{"compound": "tetragonal Al4Ga4Zn", "space_group": "I4/mmm, tetragonal", "method": "DFT-r2SCAN", "ε2^inter(0.5 eV)": 208, "ε2^inter(0.75 eV)": 98, "ε2^inter(1 eV)": 57, "ε2^inter(1.25 eV)": 53, "ε2^inter(1.5 eV)": 44, "ε2^inter(2 eV)": 19}
{"compound": "orthorhombic Mo2O11P2", "space_group": "Pnma, orthorhombic", "method": "r2SCAN shifted to the HSE06 gap", "RI (long-wavelength limit)": 2.04, "ε∞": 4.15, "n at 589 nm": 2.14, "long-wavelength refractive-index anisotropy": 0.051, "birefringence at 589 nm": 0.075, "V-number": 12}